crystal & space group & method & net magnetic moment [μB/atom] \\
\hline
MgHgSn2P4 & I-4 & r2SCAN+rVV10 & 0.0 \\
Rb3KGa4O8 & P2_12_12_1 & r2SCAN+rVV10 & 0.0 \\